First-principles data

Pb2TiNbO6 (space group No. 123)
functional: WC
formation energy from the elements: -2.3 eV/atom

PbMg2Se3 (space group No. 164)
functional: PET-OMat-S (machine-learned potential)
formation energy from the elements: -1.0 eV/atom

GeVN2 (space group No. 166)
functional: PET-OMat-S (machine-learned potential)
formation energy from the elements: -0.1 eV/atom

SnMgO2 (space group No. 99)
functional: r²SCAN+rVV10
remark: doubtful: it includes the strain energy of another functional's geometry
formation energy from the elements: -2.0 eV/atom

Sn3Si5C4 (space group P3m1)
functional: LAK
remark: doubtful: it includes the strain energy of another functional's geometry
formation energy from the elements: 0.7 eV/atom

CrZn3Fe8O16 (space group No. 21)
functional: PBE+U
formation energy from the elements: -1.7 eV/atom

Ta2WRu9 (space group No. 123)
functional: SevenNet-0 (machine-learned potential)
formation energy from the elements: -0.2 eV/atom

InGaAlP3 (space group No. 156)
functional: DFT-PBE
formation energy from the elements: -0.4 eV/atom